- alpha-Al2O3, nearest-neighbor V(O)–C(O) pair, charge state +2: r²SCAN Bader charge of one Al atom 1.6 Å from the defect center 2.44 e, Bader charge of one O atom 2.1 Å from the defect center -1.44 e, Bader charge of one Al atom 2.3 Å from the defect center 2.47 e, Bader charge of one O atom 2.3 Å from the defect center -1.67 e, avg. Bader charge (2 Al sites, 2.4 Å from defect center) 2.47 e, Bader charge of one Al atom 2.5 Å from the defect center 2.49 e